* rhombohedral Ni3CoSi4 (space group R3, no. 146), neutral Si on the Ni site, cell size N_atoms = 32: PBEsol density of states within about 0.4 eV of the Fermi level 0.401 states/eV per atom